DFT (PBEsol) gives TlScS₂ (#194) ((0001) in-plane biaxial strain of +2%) a total (electronic + ionic) dielectric constant of 28.1.